Computed values

1. C₂₄H₂₂Na₂O₁₂P₄ (P1̄): r2SCAN+rVV10 ⟨q_Bader⟩(Na) 0.90 e, ⟨q_Bader⟩(H) 0.23 e, ⟨q_Bader⟩(C) -0.14 e, ⟨q_Bader⟩(P) 3.69 e, ⟨q_Bader⟩(O) -1.51 e
2. Y₅Te₅S₂ (C2/m): r2SCAN+rVV10 number of electrons in occupied 4d states per Y atom 1.9, number of electrons in occupied 5s states per Te atom 1.7, mean energy of the filled tellurium 5s states measured from the Fermi level -12.31 eV, number of electrons in occupied 5p states per Te atom 4.6, mean energy of the filled tellurium 5p states measured from the Fermi level -3.89 eV, number of electrons in occupied 3p states per S atom 4.8
3. C₈H₈N₆O₃ (P1̄): r2SCAN+rVV10 m*_DOS (electrons) 4.5 m_0, conduction-band effective DOS at 300 K 2.4e+20 cm^-3, energy of the next conduction band above the lowest one 0.18 eV, hole eff. mass 4.4 m_0, density-of-states mass m_d* for holes 3.8 m_0, effective density of states for holes at T = 300 K 1.9e+20 cm^-3
4. Ba₆Ni₅O₁₅ (R32): r2SCAN+U shifted to the HSE06 gap refractive index n (λ → ∞) 2.32, high-frequency relative permittivity 5.38, refractive index at 589 nm 2.50, zero-frequency electronic birefringence Δn(0) 0.198, birefringence Δn at 589 nm 0.274, photon energy at which the direct absorption coefficient reaches 1 μm⁻¹ 2.61 eV
5. Th5Os2Au2 (Cmce): r2SCAN average volume per atom 26.3 Å^3/atom
6. Ca₅Ga₂Si (I4/mcm): r2SCAN magnetic polarization J 0.042 T, DOS spin polarization at E_F 22 %
7. La₄NiIr₃ (Pmm2): r2SCAN real part of the dielectric constant at a wavelength of 633 nm 3.1, imaginary permittivity ε″ at 633 nm 29
8. TaFe4 (I4/m): r2SCAN unscreened Drude ħω_p 4.75 eV, lowest volume plasmon energy E_p 9.95 eV, opaque-surface solar absorptance α_sol 42 %, visible light transmission (VLT) through a 10 nm film 19 %, width of the hyperbolic region 0.00 eV, mean interband ε″ (800–2500 nm) 32